First-principles data

crystal  space group  theory  remark  Debye temperature from elastic constants [K]
CdPb3SSeTe2  Fmmm  PET-OMAD-S (machine-learned potential)  -  171.7
Pb5S2SeTe2  C2/m  DFT-PBEsol  -  200.9
Nb2WMo6  C2/m  DFT-PBEsol  -  430.7
Au8SiGeO8  P-4  DFT-r2SCAN  doubtful: two programs disagree under PBEsol  146.0